Computed values

CoCu₃ [R3̄m], (112̄0) surface, 7.5 Å thick
functional: MACE-MPA-0 (machine-learned potential)
surface energy γ: 1.71 J m⁻²